r2SCAN gives MnNi6Rh [No. 123] a formation energy of -0.08 eV atom⁻¹.
r2SCAN predicts that Ba3InAlSn2 [No. 44] has an optical reflectivity R at 450 nm of 45 %, an optical reflectivity R at 550 nm of 45 %, an optical reflectivity R at 633 nm of 42 % and an optical reflectivity R at 650 nm of 42 %.
r2SCAN+rVV10 predicts that kurnakovite (MgB3O3(OH)5·5H2O) has a distance to the convex hull of 0.0 meV/atom, a cohesion energy of 4.49 eV atom⁻¹ and a density of 1.94 g/cm³. Measurements on it find a density of 1.86 g/cm³ (kurnakovite).
r2SCAN predicts that Ti2CoGa2 [No. 141] has an unscreened free-carrier plasma energy ħω_p of 2.37 eV, a minimum unscreened ħω_p over polarizations of 1.72 eV, a lowest bulk plasmon energy of 15.60 eV, a solar energy absorption of an opaque layer of 46 %, a luminous transmittance T_lum for a 10 nm thin film of 19 % and a hyperbolic spectral bandwidth Δ(ħω) of 0.00 eV.
r2SCAN+rVV10 predicts that Cs2CaCl4 [No. 139] has a calculated Eg (direct) of 5.85 eV.
r2SCAN predicts that Sr2CdZrS5 [No. 36] has a density-of-states mass of conduction electrons of 1.3 m₀, an effective DOS Nc (T = 300 K) of 3.9e+19 cm^-3, an energy separation to the next conduction band of 0.11 eV, a hole effective mass mp* of 1.0 m₀, a density of states effective mass of holes of 1.1 m₀ and a Nv at 300 K of 3e+19 cm^-3.
r2SCAN predicts that RbF·H2O [Pnma] has an average partial charge on rubidium by Bader partitioning of 0.90 e, an average partial charge on oxygen by Bader partitioning of -1.31 e, an average partial charge on hydrogen by Bader partitioning of 0.63 e and an average partial charge on fluorine by Bader partitioning of -0.85 e.
r2SCAN gives La2Ir3InGa4 [P-4m2] a C11 of 140 GPa, a C12 of 111 GPa, a C13 of 109 GPa, a C33 of 173 GPa, a C44 of 42.1 GPa and a C66 of 12.8 GPa.
r2SCAN predicts that NbMn2Rh3 [No. 65] has a formation energy of -0.51 eV atom⁻¹.
r2SCAN+rVV10 gives Na3TlAs2 [No. 72] a m*h,b of 1.1 m₀, an a-axis hole mass mh,a of 1.2 m₀ and an effective mass of holes in the c direction of 1.6 m₀.
r2SCAN gives Ta3Nb4In [P4/mmm] a shear elastic modulus of 52.3 GPa, a Young's modulus (Y) of 143 GPa, a Poisson's ratio of 0.36, a density of 11.6 g/cm³, a bulk modulus of elasticity of 176 GPa and a universal anisotropy index A^U of 0.07.
r2SCAN+rVV10 gives Fr2LiAlBi2 [Ibam] a V/N of 37.2 Å³/atom.